DFT results

r2SCAN+rVV10 gives InAgI4 (I-4) (species: I) a mean energy to give off all its I as a solid of 0.72 eV per I atom and a relative mass loss Δm/m_0 for full I removal of 69.5 %.